First-principles data

ordered CuIn0.5Al0.5Te2 (#121) by r2SCAN+rVV10 -> isochoric specific heat at 298 K 0.244 J/(g K)
Ag1 Ga1 S4 Si1 (#82) by r2SCAN -> isochoric specific heat at 298 K 0.453 J/(g K)
F1 Rb1 (#221) by r2SCAN -> isochoric specific heat at 298 K 0.460 J/(g K)
Ca1 Ga4 O7 (#31) by r2SCAN -> isochoric specific heat at 298 K 0.519 J/(g K)